[r2SCAN+rVV10] isolated slab of 6 cation layers cleaved from bulk rutile TiO₂ (P42/mnm) along the (110) plane, bare 2×1 supercell of 38 Å² with 1 Si substituting for Ti, dopants at mid-film (remark: not checked against measurements): mean effective co-ordination number of silicon = 5.7, mean silicon bond length ⟨d⟩ = 1.814 Å, average net Bader charge per Si atom = 3.23 e, average change in bond vectors far from the dopants = 0.01 Å
[r2SCAN+rVV10] free-standing ZrO₂ slab (parent phase: polar orthorhombic Pca21, orientation: (111), cation layers: 6), silicon substituted for zirconium in the surface cation layer on the negative polar side, 1 per 92 Å² (1×2) cell, each cell with 2 OH⁻ added on the positive side and 2 H⁺ on the negative, polar axis along c (remark: not checked against measurements): mean effective co-ordination number of silicon = 4.0, mean silicon bond length ⟨d⟩ = 1.651 Å, average net Bader charge per Si atom = 3.19 e, average change in bond vectors far from the dopants = 0.00 Å